{"compound": "SrMgCu2Zn2", "space_group": "P-3m1", "method": "DFT (r2SCAN)", "density of states within about 0.2 eV of the Fermi level [states/eV per atom]": 0.422}
{"compound": "iron(III) niobate", "space_group": "Cmmm", "method": "DFT (LDA)", "remark": "not the ground state", "density of states within about 0.2 eV of the Fermi level [states/eV per atom]": 0.410, "spin polarisation near the Fermi level [%]": -37.93, "largest spin moment on one atom [μB]": 3.740}
{"compound": "Nb2S", "space_group": "P4/nmm", "system": "uniaxial strain ε = +1% along [110]", "method": "rVV10", "density of states within about 0.2 eV of the Fermi level [states/eV per atom]": 0.691, "energy relative to the unstrained cell [meV/atom]": 1.212, "uniaxial stress, positive in tension [GPa]": 2.233}
{"compound": "BAl4AsSb4", "space_group": "R3m", "method": "DFT-PBEsol", "density of states within about 0.2 eV of the Fermi level [states/eV per atom]": 0.079}